Q: What does r2SCAN give for In2AgTi (P4/mmm)?
A: The ε1 at 633 nm is 8.0 and the imaginary part of the dielectric function at 633 nm is 21.

Task: estimate the r2SCAN result for Zn2Ni2Ca3Sb4 (P-3m1).
Answer: magnetic moment per atom 0.07 μB/atom